With PBEsol on HSE06 geometries, we obtain for the model's only Ga atom bonded to three N and one H in the GaN in a stack of GaN(0001) with an overlayer of Al2SiO5 (remark: atoms' shifts narrowly missed their lab check; one small model of the interface) an initial-state Ga 2p binding-energy shift (relative to the mean line inside the GaN) of -0.22 eV.
Calculations on a Ga atom (with a share of the trapped electrons; neighbours O at 1.88, 1.92 and 1.93 Å; nearest metal Ga at 2.57 Å; 1.58 Å from the defect) at an O vacancy (charge 0; the missing O was bonded to 3 Ga; nearest metals Ga at 1.6 Å, Ga at 1.7 Å, Ga at 2.4 Å, Ga at 2.8 Å and Zn at 3.1 Å) in amorphous Ga-Zn mixed oxide with a molar Ga-to-Zn ratio of 2:1 with r2SCAN ΔSCF (remark: not checked against measurements; a learned potential made the glass; includes a lasting rearrangement of the glass) yield a Ga 2p BE shift vs. mean Ga BE of the defect-free film of -1.20 eV.
With r²SCAN, we obtain for substitutional Pb on the Si site in low quartz (silicon(IV) oxide) a N_unpaired (q = +1) of 1, a N_unpaired (q = 0) of 0.0, a N_unpaired (q = -1) of 1, a N_unpaired (q = -2) of 0.0 and a μ_Pb in the PAW sphere at defect charge state q = -1 of 0.24 Bohr magnetons.
Calculations on the gas-phase dissociative electron attachment e⁻ + SiMe3(NHtBu) → SiMe3 + NHtBu⁻ with r2SCAN-D4//ωB97X-D3(BJ) (remark: not checked against measurements) yield a reaction threshold energy from thermochemistry at 0 K of 3.39 eV.
Calculations on the gas-phase dissociation Fe(iPr-amd)⁺ → Fe + iPr-amd⁺ (rearranged) (iPr-amd: N,N'-diisopropylacetamidinato) with ωB97M-V//ωB97X-D3(BJ) (remark: not checked against measurements) yield an energy change on dissociation at 0 K of 2.56 eV.
Calculations on the reaction Mo(CO)6 → Mo(CO)5* + CO at a full inhibitor layer of (dimethylamino)trimethylsilane (bound by SiMe3(NMe2) + H* → SiC3H9* + C2H7N; 2.7 per nm²) on amorphous Al2O3 with 7.2 OH per nm² (1.11 nm² cell) with HSE06-D3(BJ)//r2SCAN+rVV10 (remark: not checked against measurements; one patch of a glass that a learned potential made; the separated products may be too high; the slab has a lower form) yield an energy of the separated products relative to the separated reactants of 1.48 eV.
Calculations on a near-interface hydrogen interstitial in a-Al2O3/bixbyite-In2O3(001) (within amorphous Al2O3, 4.9 Å off interface 2, attached to 1 O in charge state q = +1, to 2 Al in charge state q = -1) with HISS (remark: one site in one model; one charge is only metastable; the same calculation in HSE06 missed its lab check) yield a position of the +1/0 defect level above the bixbyite In2O3 valence band maximum of 6.24 eV and a position of the +1/-1 defect level above the bixbyite In2O3 valence band maximum of 4.68 eV.
With DD-RSH-CAM, we obtain for interstitial C in HfO2 (Pca21) (remark: a lower state may be missing; this method missed its lab check) a maximum stable charge state, q_max of 4 e and a minimum stable charge state of -2 e.
With BEEF-vdW + harmonic transition-state theory on rescaled rev-vdW-DF2 geometries and vibrations, we obtain for inward diffusion of N at the Si-terminated NiSi2(111) surface (2.0 N atoms/nm², from its most stable site on the surface to that up to 2.58 Å deep) (remark: not checked against measurements) a common logarithm of the first-order rate constant (s⁻¹) at 200 °C of -0.4, a common logarithm of the first-order rate constant (s⁻¹) at 300 °C of 1.9 and a common logarithm of the first-order rate constant (s⁻¹) at 400 °C of 3.5.
Calculations on a full inhibitor layer of bis(dimethylamino)dimethylsilane (bound by SiMe2(NMe2)2 → SiC4H12N* + C2H6N*) on clean TiN (100) facet (surface cell area 1.78 nm², 1.1 molecules nm⁻²) with r2SCAN+rVV10 yield a workfunction of 2.37 eV.
Calculations on gaseous Mo(C4H6)(CO) (name: (butadiene)(carbonyl)molybdenum) with PBE0-D3(BJ)//ωB97X-D3(BJ) yield an E(triplet) − E(singlet) of 0.22 eV.
Calculations on Hf0.5Zr0.5O2:(Gd,Ta) in the polar Pca2₁ phase, on 3.12% and 3.12% of cation sites respectively (stress-free boundary conditions, one quasirandom Hf15Zr15GdTaO64 simulation cell, whole-cell polarization switching that swaps polar and spacer layers) with PBEsol (remark: not checked against measurements) yield an energy of the switched state referenced to the as-built state, dopants staying on the same sites of -0.2 meV per formula unit and a c-axis spontaneous polarization, half the polarization change on switching of 54.0 μC cm⁻².
Calculations on polar orthorhombic (Pca21) Hf0.5Zr0.5O2 with Mg on 3.12% of the cation sites and compensating vacancies on 1.56% of the O sites (epitaxial constraint: polar phase (111), biaxial strain +1%, orientation of lowest energy for this phase, 1 SQS, Zr16Hf15MgO63) with HSE06 on r2SCAN+rVV10 geometries (remark: not checked against measurements) yield an energy relative to the polar orthorhombic Pca2_1 film of 0.0 meV per formula unit.
With r2SCAN+rVV10//PBE0-D3(BJ), we obtain for the gas-phase reaction Al(C2H5)2Cp → Al(C2H5)(CH2)Cp + CH3 (remark: not checked against measurements) a ΔH_rxn at 298 K of 313.4 kJ/mol.
Calculations on an interstitial O atom in cubic diamond (carbon) (charge 0, C2 symmetry, local vibrational mode: the highest of 2 found about its light atoms, an asymmetric C-O-C stretch) with RPBE at r2SCAN's lattice yield a wave number within the harmonic approximation of 1901 cm-1.
Calculations on an O atom (of a hydroxyl; neighbours Zn at 1.94 Å (which has 4 O), In at 2.09 Å (5 O); H at 0.972 Å; 0.97 Å from the defect) at interstitial H (charge +1; as a hydroxyl; nearest metals In at 2.6 Å, Ga at 2.7 Å, Zn at 2.7 Å, Zn at 2.8 Å and Ga at 3.0 Å) in InGaZnO4 with an amorphous structure with r2SCAN with a full core hole (remark: such values missed their lab check; a learned potential made the glass) yield a change in oxygen K-edge X-ray absorption onset energy from that of the same atom without the defect of 1.50 eV and a centre-of-gravity shift of the O K-edge absorption spectrum with respect to the same atom in the defect-free cell of 0.83 eV.